Simulation summary

O interstitial in low-density amorphous InGaZnO4 (4.75 g/cm³) (site with a peroxide local minimum at q = 0, O–cation distances 2.17 Å (In) and 2.25 Å (In) at one end, 2.09 Å (Zn) and 2.16 Å (In) at the other) was studied in DD-PBE0 (remark: a learned potential made the glass; not checked against measurements, and a related check on crystals missed; a single hole may be bound too weakly; one site in one model; includes a lasting rearrangement of the glass), where its (0/1-) thermodynamic transition level below the conduction band edge equals 1.01 eV, its (1-/2-) thermodynamic transition level below the conduction band edge equals 2.17 eV, its (0/1-) thermodynamic transition level above the valence band edge equals 3.30 eV and its (1-/2-) thermodynamic transition level above the valence band edge equals 2.15 eV.